DFT results

Calculations on the ligand transfer F* + AlCl(CH3)2 → Cl* + AlF(CH3)2, which hands Cl to a top Y atom (originally bonded to 8 F) on YF$_{3}$ surface with (010) orientation (1.66 nm² cell) with r2SCAN+rVV10 yield a Cl-Y separation at the saddle point (bond formed in the reaction) of 2.94 angstrom, an Al-F separation at the saddle point (bond formed in the reaction) of 1.71 angstrom, an Al-Cl separation at the saddle point (bond broken in the reaction) of 3.00 angstrom, a F-Y distance at the transition state, a bond that the reaction breaks, shorter of two of 2.22 angstrom, a F-Y distance at the transition state, a bond that the reaction breaks, longer of two of 4.53 angstrom and a lower limit of the imaginary vibrational frequency at the transition state of 118 1/cm.